N_O in a-Ga2O3 was studied in HISS (remark: a learned potential made the glass; not checked against measurements, and a related check on crystals missed; a single hole may be bound too weakly), where its standard deviation over sites of the effective correlation energy U equals 0.63 eV.
Within HISS, an O vacancy near the interface of amorphous HfO2 on amorphous In3GaZn2O8 (1.6 Å into the amorphous In3GaZn2O8 from interface 2, at a site bonded to 1 Hf + 2 In + 1 Zn) (remark: one site in one model; shallow levels aren't counted; includes a wider rearrangement of the stack; a lower structure may be missing) is found to have a stable charge across the gap of amorphous In3GaZn2O8 of 2 e.
diffusion of the interstitial H along the (211) twin boundary in θ-CuAl2 was studied in DFT-PBEsol (remark: not checked against measurements), where its migration barrier (along [01-1]) equals 0.45 eV, its migration barrier (in the plane, perpendicular to [01-1]) equals 0.45 eV, its migration barrier in the easiest direction minus the bulk's equals 0.45 eV and its migration barrier in the easiest direction minus the bulk's, plus the segregation energy equals 0.34 eV.
the gas-phase reaction HCl + SiH(NH2)3 → H2 + SiCl(NH2)3 (second reactant: a molecular model of a hydride on nitride; surface modeled: silicon nitride) was studied in ωB97M-V//ωB97X-D3(BJ), where its Eckart tunneling factor at the highest transition state (100 °C) equals 1.2, its Eckart tunneling factor at the highest transition state (200 °C) equals 1.1, its Eckart tunneling factor at the highest transition state (300 °C) equals 1.1 and its Eckart tunneling factor at the highest transition state (400 °C) equals 1.1.
The B interstitial in AlSb was studied in r²SCAN+rVV10 with HSE06 band edges (remark: a lower state may be missing; the guest may have taken a host atom's site), where its highest stable charge equals 1 e.
Within r²SCAN+rVV10, an MFM capacitor at V = 0 (film: Pca21 Hf0.5Zr0.5O2 (001), both electrodes: Mo (110)) (8 cation planes thick, ordered alloy, bcc Mo strained to fit the film, abrupt single-domain model, polarization counted from cubic fluorite, with La in place of all the outermost cations and 1/2 O removed for each outermost cation at its top interface, polarized away from the top interface, planes counted from the interface that the polarization points away from) (remark: not checked against measurements) is found to have a density of states at the Fermi level in cation plane 1 of 0.075 per eV per cation, a density of states at the Fermi level in cation plane 2 of 0.0025 per eV per cation, a density of states at the Fermi level in cation plane 3 of 0.00020 per eV per cation, a density of states at the Fermi level in cation plane 4 of 2.1e-05 per eV per cation, a density of states at the Fermi level in cation plane 5 of 4.4e-05 per eV per cation and a density of states at the Fermi level in cation plane 6 of 0.00058 per eV per cation.
the gas-phase reaction NbO(NMe2)3 → Nb(O)H(NMe2)2 + MeN=CH2 was studied in CCSD(T)//PBE0-D3(BJ) (remark: not checked against measurements), where its activation enthalpy at 298 K (one step) equals 189.3 kJ/mol.
Within HISS, an O vacancy near the interface of amorphous HfO2 on amorphous Al2O3 (0.3 Å into the amorphous Al2O3 from interface 2, at a site bonded to 1 Al + 2 Hf) (remark: one site in one model; one charge is only metastable; the glass itself may hold the carrier; the defect moves or rebonds away from this site; not converged with the cell's size; a lower structure may be missing; the same calculation in HSE06 missed its lab check) is found to have a transition level above valence band of amorphous HfO2 (+2/+1) of 7.01 eV.
Within PBEsol ΔSCF on r²SCAN+rVV10 geometries, a surface Si atom (bonded to 3 Si, and to O of the adsorbate; 0.5 Å below the adsorbate-free surface's top heavy atom) beside intact adsorbed H2O2 on bare Si(100), with buckled dimers (p(2×2)) (coverage 0.85 per nm²) (remark: at best metastable, as a reacted form is lower) is found to have a core-level Si 2p3/2 binding energy (from the vacuum level of the adsorbate-free surface, calibrated to one measured line) of 105.20 eV and a core-level Si 2p3/2 binding-energy shift (relative to the substrate's own line) of 0.86 eV.
Within DFT (r2SCAN), an O atom (bonded to 2 In and 2 Ga; to 2 In and 1 Ga without the defect; 2.80 Å from the defect) at interstitial H (charge -1; as H on metal; nearest metals Zn at 1.8 Å, In at 1.9 Å, Zn at 2.7 Å, Ga at 2.7 Å and In at 2.8 Å) in low-density amorphous InGaZnO4 (5.24 g/cm³) (remark: not checked against measurements; a learned potential made the glass; usually not the lowest form at this charge; includes a lasting rearrangement of the glass; without the cell's charged background, about 0.2 eV higher per unit of positive charge; with the core hole its sign may differ) is found to have an initial-state O 1s binding-energy shift (relative to its element's mean in the defect-free film) of 0.00 eV and an initial-state O 1s binding-energy shift (relative to the same atom without the defect) of -0.01 eV.
Within DFT (r2SCAN), an O atom (bonded to 3 Ga; 3.37 Å from the defect) at an O vacancy holding two H (charge +2; as one H on metal and a hydroxyl; the missing O was bonded to 1 Ga and 3 Zn; nearest metals Ga at 1.9 Å, Zn at 1.9 Å, Zn at 2.1 Å, Zn at 2.8 Å and Zn at 3.3 Å) in amorphous Ga-Zn oxide (Ga:Zn = 1:2) (remark: such values missed their lab check; a learned potential made the glass) is found to have a quadrupole coupling C_Q of ¹⁷O of 5.22 MHz and a field-gradient asymmetry η of 0.75.
The Co interstitial in GaN (lowest-energy configuration for each charge state) was studied in hybrid DFT (HSE06) (remark: not checked against measurements), where its transition level above valence band (+2/+1) equals 1.11 eV, its pressure coefficient of the transition level's height above the valence band (+2/+1) equals -11 meV/GPa and its pressure coefficient of the transition level's depth below the conduction band (+2/+1) equals 49 meV/GPa.